Simulation summary

Compound; Space group; Method; Remark; ω_max(Γ) [cm⁻¹]
Sb2Se2Te; R3m, no. 160; PBE+D3(BJ); without LO-TO splitting; 191
Al2PAs; Pmn21, no. 31; GFN1-xTB (tight binding); without LO-TO splitting; 401